* ScPdZn in Cmcm, neutral Sc vacancy, Sc-rich: DFT (r2SCAN) (remark: ends as Zn on Sc's site beside a vacancy of Zn) change in total magnetization 0.0 Bohr magnetons
* BiMn4Sb3 in Pmm2: r2SCAN + spin-orbit coupling magneto-crystalline anisotropy energy density K_MCA 1.34 MJ/m³, MCA energy 0.37 meV per magnetic atom, μ₀H_K 3.4 T
* MoO2(10-1) (P21/c)/GeSb2Te4(0001) (R-3m) stack: r2SCAN+rVV10 with HSE06 band edges (remark: this method failed a lab check: a barrier's change between two metals on one substrate) Schottky barrier Φn 0.31 eV, Schottky barrier Φp -0.19 eV
* interface between Al(001) and rock salt-type LiCl(001): r2SCAN+rVV10 interfacial spacing d 3.60 Å
* TmNiSb(110) (F-43m) on top of K3Bi(10-10) (P63/mmc): r2SCAN+rVV10 with HSE06 band edges (remark: 4f levels left out; this method missed its lab check) valence-band offset (film minus the substrate) 0.53 eV
* Ba3Ag9Au2 in Immm, 197Au Mössbauer spectrum: DFT (r2SCAN) quadrupole splitting ΔEQ of Au 1.96 mm/s, Vzz(Au) 18.5 ×10²¹ V/m², electric field gradient asymmetry η at the gold nucleus 0.14
* Co3Ga2Mo in P4/mmm: DFT (r2SCAN) Weiss constant θ -574 K
* TlCd(NO2)3 in R3, interstitial Cd, in equilibrium with the phases into which the crystal would decompose: r2SCAN with HSE06 band edges (remark: further charges may be stable) E_form at the VBM (q = +2) -0.17 eV
* AuKSe3Th in Cmcm: r2SCAN+rVV10 Vzz(Au) -9.44 ×10²¹ V/m², electric field gradient asymmetry η at the gold nucleus 0.41
* Co2FeGa4 in I4/mmm: DFT (r2SCAN) real part of the dielectric constant at a wavelength of 633 nm -1.8
* Ir2TaW in P4/mmm: DFT (r2SCAN) Vzz(Ta) 3.38 ×10²¹ V/m², magnitude of the Ta quadrupole coupling constant 259 MHz, maximum tantalum nuclear quadrupole resonance (NQR) frequency 55.5 MHz, Vzz(W) 5.42 ×10²¹ V/m²
* CrMn3V2 in P4/mmm: r2SCAN + spin-orbit coupling Cr orbital moment for magnetization along the c axis -0.015 Bohr magnetons, Cr orbital magnetic moment (spin quantization axis along a) -0.015 Bohr magnetons
* Ruddlesden-Popper Ba2SnO4 in I4/mmm, La on Ba's site, in the growth that favours it most: r2SCAN with HSE06 band edges (remark: further charges may be stable) E_form at the VBM (q = +1) -2.48 eV
* AuPt2Ru in R-3m: DFT (r2SCAN) Vzz(Ru) 0.80 ×10²¹ V/m², magnitude of the Ru quadrupole coupling constant 8.93 MHz, maximum ruthenium nuclear quadrupole resonance (NQR) frequency 2.68 MHz, Vzz(Pt) 3.86 ×10²¹ V/m², electric field gradient asymmetry η at the platinum nucleus 0.00
* amorphous Al–N (50 at.% Al and 50 at.% N), Te_Al, mean of the individual site values: hybrid DFT (HSE06) (remark: this method failed its lab check in oxides; a learned potential made the glass) ε(+3/+1) − Ev 0.34 eV
* Sr2PtCuIn4 in Amm2: DFT (r2SCAN) Vzz(Pt) 11.3 ×10²¹ V/m², electric field gradient asymmetry η at the platinum nucleus 0.72